At the HSE06+D3(BJ) level, a Mo vacancy near the interface of amorphous SiO2 on monolayer MoS2 (3.1 Å into the monolayer MoS2 from interface 2, at a site bonded to 6 S) (remark: one site in one model; includes a wider rearrangement of the stack; the carrier is trapped on other atoms nearby; not converged with the cell's size; this method missed its lab check) shows a transition level above valence band of monolayer MoS2 (+1/0) of 0.25 eV, a transition level below conduction band of monolayer MoS2 (+1/0) of 1.87 eV, a transition level above valence band of amorphous SiO2 (+1/0) of 3.03 eV, a transition level below conduction band of amorphous SiO2 (+1/0) of 4.44 eV, a transition level above valence band of monolayer MoS2 (0/-1) of 0.82 eV and a transition level below conduction band of monolayer MoS2 (0/-1) of 1.30 eV.
According to r²SCAN+rVV10, substitutional S on the O site near the interface of amorphous HfO2 on monolayer MoS2 (0.9 Å into the amorphous HfO2 from interface 2, at a site bonded to 3 Hf) (remark: one site in one model; one charge is only metastable; a nearby site is lower; a lower state of another sort isn't counted; includes a wider rearrangement of the stack; not converged with the cell's size; the same calculation in HSE06 missed its lab check) has a transition level above valence band of monolayer MoS2 (+3/+2) of -0.28 eV.